DFT results

According to PET-MAD-S 1.6 (machine-learned potential), Sr2NaLaIr in P4/mmm (remark: without LO-TO splitting) has a highest zone-center phonon frequency of 152 cm-1.